| Crystal | Case | Theory | Remark | Result |
|---|---|---|---|---|
| N(CH₃)₂* → CH₃NCH₂* + H* step on the Ni-terminated δ-Ni₂Si(100) slab (axes b < a < c) | - | optB88-vdW//rev-vdW-DF2 | not checked against measurements | reaction energy (each species adsorbed separately) 0.43 eV |
| uncovered GaN (101̄0) crystal face | etch step HF(g) → F (on 1 Ga) + H (on 1 N) (HF splitting its H-F bond, starting over Ga and N), 0.99 nm² surface cell | rev-vdW-DF2//r²SCAN+rVV10 | not checked against measurements | reaction energy (from the separated reactants to the product) -2.54 eV |